Calculations on the reaction P-O + HCl → P-Cl + H-O of one molecule with one P-O bond in borophosphosilicate glass (Si28B6P4O75, B:P:Si = 3:2:14) (at one 1.57 Å bond between the attacked P (bonded to 4 O) and the leaving O (bonded to 1 P and 1 Si, bond angle 151°), selected for its low transition state) with rev-vdW-DF2 on r2SCAN+rVV10 geometries (remark: not checked against measurements; the glass is a bond-switching model) yield an E(pre-reaction complex) − E(empty glass) − E(free molecule) of -0.43 eV.